Simulation summary

r2SCAN+rVV10 predicts that a Rh(100)/Cu2CdSnTe4(001) stack has a shortest distance across the interface of 2.55 Å and a potential step due to the interface dipole of 0.44 eV. r2SCAN+rVV10 predicts that a Cu3Sn(021)/Sb2Te3(0001) stack has a shortest distance across the interface of 2.68 Å and a potential step due to the interface dipole of 0.14 eV. r2SCAN+rVV10 gives a NiSi(011)/AgScSe2(10-10) stack a shortest distance across the interface of 2.27 Å and a potential step due to the interface dipole of -0.48 eV. r2SCAN+rVV10 predicts that a ZrPtGe(100)/SrWO4(001) stack has a shortest distance across the interface of 2.04 Å and a potential step due to the interface dipole of 0.55 eV.